r2SCAN gives tetragonal Ba2PtAu3Ge4 (space group P-4m2, tetragonal) a formation enthalpy of -0.57 eV per atom.
r2SCAN gives rhombohedral Ce5Th3N8 (space group R-3m, rhombohedral) a formation enthalpy of -1.73 eV per atom.
r2SCAN predicts that hexagonal BaCuAu (space group P-6m2, hexagonal) has a formation enthalpy of -0.47 eV per atom.
r2SCAN predicts that tetragonal LaNiGa6 (space group P4/mmm, tetragonal) has a formation enthalpy of -0.52 eV per atom.
r2SCAN predicts that Na2Nb2MoS6 (space group R32) has a formation enthalpy of -1.34 eV per atom.
r2SCAN gives tetragonal FeRhIr2 (space group I-4m2, tetragonal) a formation enthalpy of -0.11 eV per atom.
r²SCAN+rVV10 gives triclinic InSnICl2 (space group P1, triclinic) a formation enthalpy of -0.88 eV per atom.
r2SCAN gives Hf4C2BiTe (space group P-6m2) a formation enthalpy of -0.80 eV per atom.
r2SCAN predicts that monoclinic Zr2Fe2GeSiC (space group Cm, monoclinic) has a formation enthalpy of -0.58 eV per atom.
r2SCAN predicts that monoclinic ordered Zr0.5Ti0.5RhBi (space group Pm, monoclinic) has a formation enthalpy of -0.71 eV per atom.
r²SCAN+U+rVV10 predicts that cubic Na6MnI2Br6 (space group Fm-3m, cubic) has a formation enthalpy of -1.58 eV per atom.
r2SCAN predicts that monoclinic Sc5In (space group Cm, monoclinic) has a formation enthalpy of -0.18 eV per atom.
r2SCAN gives orthorhombic FePd5Cu2 (space group Fmm2, orthorhombic) a formation enthalpy of -0.09 eV per atom.
r²SCAN+rVV10 gives Te3Se (space group Im-3m) a formation enthalpy of 0.11 eV per atom.
r²SCAN+rVV10 predicts that heteromorphite (Pb7Sb8S19) has a formation enthalpy of -0.47 eV per atom.
r²SCAN+U gives La2NiOsO6 (space group R-3) a formation enthalpy of -2.53 eV per atom.
r2SCAN predicts that monoclinic Ba2GaSi (space group P21/m, monoclinic) has a formation enthalpy of -0.50 eV per atom.
r2SCAN gives tetragonal Mn2Fe3Ge (space group I41/amd, tetragonal) a formation enthalpy of -0.01 eV per atom.
r2SCAN gives Ba2Pd6GaAl (space group R-3m) a formation enthalpy of -0.66 eV per atom.
r2SCAN gives rhombohedral Rb2Ti(BO3)2 (space group R-3m, rhombohedral) a formation enthalpy of -2.68 eV per atom.
r²SCAN+rVV10 predicts that cubic Sr3MgP (space group Pm-3m, cubic) has a formation enthalpy of -0.58 eV per atom.
r2SCAN gives monoclinic La3YCo (space group C2/m, monoclinic) a formation enthalpy of 0.00 eV per atom.
r²SCAN+U predicts that trigonal Na3Mo(PO4)2 (space group P-3m1, trigonal) has a formation enthalpy of -2.40 eV per atom.
r2SCAN gives Y2HgO4 (space group C2/m) a formation enthalpy of -2.90 eV per atom.
r2SCAN predicts that monoclinic Na2MgPt2O6 (space group C2/m, monoclinic) has a formation enthalpy of -1.49 eV per atom.
r²SCAN+U gives Na2AgCuCl5 (space group Cmc21) a formation enthalpy of -1.24 eV per atom.
r²SCAN+rVV10 predicts that orthorhombic NbO(N2H6)F5·H2O (space group Pnma, orthorhombic) has a formation enthalpy of -1.62 eV per atom.
r²SCAN+rVV10 gives trigonal Cs2KBr3 (space group P-3m1, trigonal) a formation enthalpy of -2.00 eV per atom.
r2SCAN gives orthorhombic Fe2Pd6Zn (space group Fmmm, orthorhombic) a formation enthalpy of -0.25 eV per atom.
r²SCAN+rVV10 predicts that hexagonal BaAt2 (space group P-62m, hexagonal) has a formation enthalpy of -1.82 eV per atom.
r2SCAN predicts that orthorhombic Li4SnS4 (lithium orthothiostannate) (space group Pnma, orthorhombic) has a formation enthalpy of -1.21 eV per atom.
r²SCAN+U gives orthorhombic CaBiCr2O6 (space group Pmn21, orthorhombic) a formation enthalpy of -2.26 eV per atom.